DFT results

## ordered Sn0.5Ge0.5O2 in Cmmm, (010) plane strained biaxially by +3%, remaining dimensions unchanged
rigid-ion Morse (force field) results
strain energy: 37.56 meV atom⁻¹
average in-plane stress (tensile positive): 17.44 GPa

## PbTiO2S in Amm2
DFT-PBE results
length of lattice vector a: 4.940 Å
lattice constant b: 5.719 Å
c-axis length: 5.790 Å
ρ: 6.480 g/cc
avg. NN distance r_NN: 2.131 Å